Calculated properties

Formula  Symmetry  Functional  Remark  Magnon velocity (minimum) [km/s]
BaAcCrO4  I4mm, no. 107  DFT-r2SCAN  -  0.25
Y2Co2Ag  Cmmm, no. 65  DFT-r2SCAN  -  64
FeMoO4F  C2/c  DFT-r2SCAN  -  2.3
MnCuAs (copper manganese arsenide)  Pnma, no. 62  DFT-r2SCAN  -  17
Cu2V2O7 (copper divanadate)  C2/c, no. 15  DFT-r2SCAN  -  3.8
SrLaCrO4  I4mm, no. 107  DFT-r2SCAN  -  0.13
CsCoO2  Cmce  DFT-r2SCAN  -  1.5
Ca2MnN3  C2/c, no. 15  DFT-r2SCAN  -  3.3
V5Ge3  I4/mcm, no. 140  DFT-r2SCAN  The state that began with all its spins parallel has lost its moments, and lies 20 meV per spin above this order in r2SCAN, which is far less than parallel spins do in the model. So its spins don't follow the model, and none of these values can be relied on  150
LaFeN3  C2/m, no. 12  DFT-r2SCAN  -  3.5
Ba2FeInO5  Cmc21  DFT-r2SCAN  -  0.16
TaFeSi  Pnma, no. 62  DFT-r2SCAN  -  26
Rb2CrMoN4  R3, no. 146  DFT-r2SCAN  -  17
NiCN2 (nickel cyanamide)  P63/mmc, no. 194  DFT-r2SCAN  -  16
CuMnGaSe3  Cm, no. 8  DFT-r2SCAN  -  1.5
BaNdFe2O5  Pmma, no. 51  DFT-r2SCAN  -  13
CoF2  Pnma  r²SCAN+U  -  1.0
BaCu2Ge2O7  Pnma, no. 62  DFT-r2SCAN  -  5.5
ScCoH3  Cmcm, no. 63  DFT-r2SCAN  -  8.7
Sr2FeScO5  Cmc21  DFT-r2SCAN  -  0.36